Calculated properties

## AgAu4Sn (#216)
PBEsol results
N(E) within ~0.2 eV of EF: 0.561 states/eV per atom

## Lu3ZrAs4 (#65)
r2SCAN results
N(E) within ~0.2 eV of EF: 0.223 states/eV per atom
G_Hill: 68.14 GPa
Hill Young's modulus EH: 165.4 GPa
Hill-averaged Poisson ratio: 0.214
polycrystalline longitudinal sound velocity: 4.656 km/s
shear sound speed (polycrystalline): 2.810 km/s

## Ag2Sb2SeS5 (#8), under 6 GPa pressure
LAK results
N(E) within ~0.2 eV of EF: 0.493 states/eV per atom

## In3Ag2Co2Sb3 (#156), uniaxial ε_[1-100] = -3.6%, ε⊥ = 0
r²SCAN+SOC results
N(E) within ~0.2 eV of EF: 0.479 states/eV per atom
strain energy Es: 10.06 meV per atom
applied uniaxial stress (σ > 0 for tension): -4.449 GPa